With DFT-r2SCAN, we obtain for a neutral vacant C site (Va_C) (site 2 of 4) in Si₈C₇Ge in Amm2, No. 38 (pure-element reservoirs, 32-atom supercell) a ΔEf of 4.6 eV. With r2SCAN+D3(BJ), we obtain for Y5Sc3C2N2S4 in Cm a mean density of states in a window of roughly ±0.4 eV centred on EF of 0.239 states/eV per atom and an enthalpy of mixing ΔH_mix from the P2/m end members Y₄CNS₂ and Sc₄CNS₂ of 34.41 meV per atom. With RS-DDH, we obtain for SrBPO5 in P3121 a theoretical maximum gap around the Fermi energy of 9.279 eV and a theoretical occupied-unoccupied gap of 9.279 eV. With v2-sregTM, we obtain for the (111) surface of Co₃Pd in Pm-3m, No. 221 (4.1 Å slab) a work function φ of 5.0 eV. With DSH, we obtain for a Se substitutional on O (Se_O) (site 4 of 7) in Ag₂S₂O₇ in P-1, No. 2 (3.57% Se-doped) a theoretical maximum gap around the Fermi energy of 5.204 eV and a theoretical occupied-unoccupied gap of 5.204 eV. Calculations on a B substitutional on C (B_C) in Y₃AlC in Pm-3m, No. 221 (site fraction 1/8) with r2SCAN+D3(BJ)-ATM yield a theoretical occupied-unoccupied gap of 0.000 eV. With DFT-HSE06, we obtain for K₂InGaS₄ in Pc, No. 7 (remark: doubtful: it includes the strain energy of another functional's geometry) an enthalpy of mixing ΔH_mix from the Pna21 end members KInS₂ and KGaS₂ of 0.210 meV per atom. Calculations on YSc₂Al₆ in P6/mmm, No. 191 with DFT-HSE06 (remark: doubtful: it includes the strain energy of another functional's geometry) yield a ΔEf of -0.5 eV per atom. With r2SCAN+SOC, we obtain for the (10-10) surface of Hf₃IrAu₂Al₃ in P-62m, No. 189 (5.8 Å slab) (remark: doubtful: it includes the strain energy of another functional's geometry) a γ_surf of 2.1 J/m2. Calculations on P substituting for S (4-fold site) in Pd3S8 in R-3 (1 in 24) with SevenNet-l3i5 (machine-learned potential) yield a substitution energy E_sub of -0.5 eV. With rVV10, we obtain for an Al substitutional (Al_C) (site 1 of 2) in 2H graphite (C) (site fraction 1/48) (remark: doubtful: the moment doesn't fit the electron count, so bands are partly filled on this k-mesh) a net μ_spin per cell of 0.701 μ_B and a largest atomic spin magnetic moment of 0.036 μ_B. Calculations on MgCd₂SSe₂ in Imm2, No. 44 with DFT-PBEsol (remark: without LO-TO splitting) yield an ω_max(Γ) of 330 cm^-1. With DFT-r2SCAN, we obtain for Y₃NiAlS₇ in P6₃, No. 173 a largest atomic spin magnetic moment of 1.359 μ_B. With DFT-PBEsol, we obtain for the (001) surface of B31 RhGe (12.9 Å slab) a mean distance to the closest neighbouring atom of 2.445 Å, a film thickness t from the outermost nuclear positions of 11.73 Å and a separation of the closest pair of atoms of 2.425 Å. With DFT-HSE06, we obtain for a S substitutional on Se (S_Se) (site 7 of 8) in Ta₂WMoSe₈ in P1, No. 1 (site fraction 1/16) (remark: doubtful: the cells may differ in a second way, such as a distortion that only some of them made, so their differences needn't come from the stated change) a mean density of states in a window of roughly ±0.4 eV centred on EF of 0.224 states/eV per atom. Calculations on the (001) surface of TaPd₂ in I4/mmm, No. 139 (8.4 Å slab) with DFT-PBEsol yield a mean density of states in a window of roughly ±0.2 eV centred on EF of 0.918 states/eV per atom.